Compound; Space group; Case; Theory; Hole mass (harmonic mean over directions) [m_e]; Energy relative to the unstrained cell [meV/atom]; Mean in-plane stress, positive in tension [GPa]
MgS3Se2Zn4; #160; -2.4% biaxial strain in the (0001) plane, other dimensions held; PBEsol; 0.363; 13.43; -4.252